Computed values

MoSSe bilayer sliding from AbA BcB to AbA CaC stacking, lower layer Se-Mo-S and upper layer S-Mo-Se from the bottom, at +4% biaxial strain, sites lettered from the bottom, anions in capitals; r²SCAN+rVV10 (remark: not checked against measurements); γDW (shear, Frenkel-Kontorova) 0.851 eV/nm; tensile domain wall energy (Frenkel-Kontorova model) 1.389 eV/nm; tensile domain wall thickness in the FK model 5.62 nm
WSSe bilayer sliding from AbA BcB to AbA CaC stacking, lower layer Se-W-S and upper layer S-W-Se from the bottom, at -4% biaxial strain, sites lettered from the bottom, anions in capitals; rev-vdW-DF2 (remark: not checked against measurements; sensitive to the choice of valence shells); γDW (shear, Frenkel-Kontorova) 1.088 eV/nm; tensile domain wall energy (Frenkel-Kontorova model) 1.704 eV/nm; tensile domain wall thickness in the FK model 7.39 nm